Simulation summary

Crystal  Symmetry  Case  Method  Remark  Result  measured
defect chalcopyrite HgIn2Te4  I-4  -  HSE06@PBE  -  theoretical E_gap 1.16 eV  band gap = 0.86 eV (defect chalcopyrite, 298 K, structure assignment uncertain)
Ba2ZrTiO6  Fm-3m  -  r2SCAN  without LO-TO splitting  highest Γ-point phonon frequency 780 cm^-1  -
Ca4P2O  I4/mmm  -  GLLB-SC  -  mh* (harmonic average over directions) 0.620 m₀  -
AuAg₃  Cmmm  -  PBEsol  -  electronic DOS in a window of about ±0.2 eV centered on the Fermi energy 0.276 states/eV per atom  -
LiAsBr₄  R3̄m  -  PBE+D3(BJ)  -  lowest optical phonon frequency at Γ (imaginary shown as negative) -50.06 cm^-1  -
ordered ZnSe₀.₅S₀.₅  P4̄m2  (001) in-plane biaxial strain of +2%  PBE  -  lowest optical phonon frequency at Γ (imaginary shown as negative) 71.87 cm^-1  -
TaW₂Mo₂  C2/m  -  r2SCAN  -  electronic DOS in a window of about ±0.2 eV centered on the Fermi energy 0.410 states/eV per atom  -
lonsdaleite Ge  -  -  PET-MAD-S 1.6 (machine-learned potential)  -  Voigt–Reuss–Hill shear modulus 38.03 GPa; E_VRH 94.08 GPa; elastic stiffness coefficient c11 114.7 GPa; elastic stiffness coefficient c12 38.56 GPa; elastic stiffness coefficient c13 22.81 GPa; elastic stiffness coefficient c33 139.2 GPa  Ge (Fd-3m): shear modulus = 54.8 GPa, Young's modulus = 128 GPa